First-principles data

a free-standing (101) film of 6 cation layers cut from tetragonal (P42/nmc) ZrO2, indexed on a 3.6 × 3.6 × 5.2 Å cell, bare, doped with 1 La for Zr and 1 interstitial H per 45 Å² cell, dopants in the outermost cation layer
functional: r2SCAN+rVV10
remark: this method missed its lab check
segregation energy from the film's middle (negative if favorable): -2.557 eV per La

a free-standing (100) film of 6 cation layers cut from polar orthorhombic (Pca21) Hf0.5Zr0.5O2, polar axis c, Hf and Zr in alternate planes, 1×2 cell, bare, doped with 2 La for Hf and 1 O vacancy per 51 Å² cell, dopants in the outermost cation layer at the face with the lower vacuum level before doping
functional: r2SCAN+rVV10
remark: this method missed its lab check; the doped film is only metastable; the doped film is only metastable with the dopants in the middle
segregation energy from the film's middle (negative if favorable): -1.372 eV per La

slab model of the monoclinic HfO$_{2}$ (001) surface (P21/c, free-standing, 6 cation layers), 2×1 cell, bare, doped with 2 La for Hf and 1 O vacancy per 53 Å² cell, dopants in the outermost cation layer
functional: r2SCAN on r2SCAN+rVV10 geometries
remark: the same calculation in r2SCAN+rVV10 missed its lab check; includes a lasting rearrangement of the host; the doped film is only metastable with the dopants in the middle
segregation energy from the film's middle (negative if favorable): -1.926 eV per La